Computed values

Al(C2H5)2* + RuCl2(CO)3* -> Al(C2H5)2Cl* + RuCl(CO)3* on Al-terminated RuAl (100) | r2SCAN+rVV10//rev-vdW-DF2 (remark: this method puts whole depositions too far uphill) | ΔE_rxn (species adsorbed separately): -1.38 eV
conversion of Al(CH3CH(CH2)CH3)2* and TiF4* to Al(CH3CH(CH2)CH3)2F* and TiF3* on aluminum-terminated γ-TiAl(110) | optB88-vdW//rev-vdW-DF2 (remark: this method puts whole depositions too far uphill) | ΔE_rxn (species adsorbed separately): 0.42 eV
hydroxylated ZrO2(-111) in the monoclinic phase, with 4.5 bridging OH/nm², reaction O-H* + Ru(tmm)(CO)3 → O-Ru(CO)3(tmm·H)* (Ru(tmm)(CO)3 = tricarbonyl(trimethylenemethane)ruthenium) at a full inhibitor layer of aniline (bound by aniline + OH* → C6H6N* + H2O; 2.3 per nm²), 1.33 nm² surface unit cell | ωB97M-V//r2SCAN+rVV10 (remark: not checked against measurements) | reaction energy from the separated reactants to the adsorbed products: 0.12 eV
amorphous Ta2O5 with 4.7×10¹⁴ OH/cm², reaction O-H* + Ru(EtCp)(NC4H4) → O-Ru(EtCp)* + pyrrole (Ru(EtCp)(NC4H4) = (ethylcyclopentadienyl)(pyrrolyl)ruthenium), 1.27 nm² surface unit cell | rev-vdW-DF2//r2SCAN+rVV10 (remark: not checked against measurements; one patch of a glass that a learned potential made; the slab has a lower form) | reaction energy from the separated reactants to the adsorbed products: -0.95 eV | reaction energy including product desorption, relative to the separated reactants: 0.06 eV | overall reaction energy, separated reactants to separated products (annealed surface): -0.19 eV | energy required to desorb the gaseous product: 1.01 eV
CH3C(CH2)OH(a) → CH3C(CH)OH(a) + H(a) on the Ir(111) facet | r2SCAN+rVV10//rev-vdW-DF2 (remark: not checked against measurements) | ΔE_rxn (species adsorbed separately): -0.18 eV
surface reaction (CH3)3CN* + O* ⟶ CH3C(CH2)(CH3)N* + OH* on the Mo(321) slab | optB88-vdW//rev-vdW-DF2 (remark: not checked against measurements) | ΔE_rxn (species adsorbed separately): 0.15 eV
reaction Rh(C2H4)2(acac)* + O* → Rh(CH3C(O)CHC(CH2)O)(C2H4)2* + OH* on Rh(111), acac: acetylacetonate | rev-vdW-DF2 (remark: this method puts whole depositions too far uphill) | ΔE_rxn (species adsorbed separately): -0.05 eV
PF3* → PF2* + F* step on the Ni-terminated δ-Ni2Si(100) slab (axes b < a < c) | rev-vdW-DF2 (remark: not checked against measurements) | ΔE_rxn (species adsorbed separately): -0.07 eV
a-Zn2SiO4, reaction Si-O + HF → Si-F + H-O of one molecule with one Si-O bond, one scissile bond (1.6 Å, chosen for a low TS), attacked Si center bound to 4 O, leaving-group O to 1 Si and 1 Zn at 109° to the scissile bond | r2SCAN+rVV10 (remark: this method missed its lab check on reaction energies; a learned potential made the glass; other bonds change too; the search is unsure in glasses with a metal) | energy of reaction from the separated gas molecule and glass, negative when energetically favored: -1.11 eV
amorphous SiO2 with 4.1 OH per nm², reaction Ru(tmm)(CO)3 → Ru(tmm)(CO)2* + CO (Ru(tmm)(CO)3 = tricarbonyl(trimethylenemethane)ruthenium) at a full inhibitor layer of 2,2,6,6-tetramethyl-3,5-heptanedione (enol) (bound by Hthd + OH* → C11H19O2* + H2O; 1.4 per nm²), 1.45 nm² cell | optB88-vdW//r2SCAN+rVV10 (remark: not checked against measurements; one patch of a glass that a learned potential made; the reference layer relaxed to a lower form; the slab has a lower form) | reaction energy from the separated reactants to the adsorbed products: 0.94 eV
otherwise Cl-covered Si(001)-2×1, reaction CH3* + H* → CH4(g) (recombinative desorption) at the two atoms of one dimer (Ge-CH3 and Ge-H), 2.36 nm² cell | HSE06-D3(BJ)//r2SCAN+rVV10 (remark: not checked against measurements) | reaction energy to the separated products: 1.30 eV | reaction energy (to the adsorbed products, before desorption): 1.03 eV | volatile by-product desorption energy: 0.28 eV
the reaction Ni(acac)* → Ni(CH3C(O)CHC(CH2)O)* + H* on Ni(111), acac: acetylacetonate | optB88-vdW//rev-vdW-DF2 (remark: this method puts whole depositions too far uphill) | ΔE_rxn (species adsorbed separately): -0.16 eV